monoclinic ScBP2 (C2/m) by GGA-PBE → mean distance between the Sc site and its first-shell neighbors 2.625 angstrom
ScGaO3 (Cm) by GGA-PBE → mean distance between the Sc site and its first-shell neighbors 2.095 angstrom
Sc3AlO6 (Cm) by GGA-PBE → mean distance between the Sc site and its first-shell neighbors 2.101 angstrom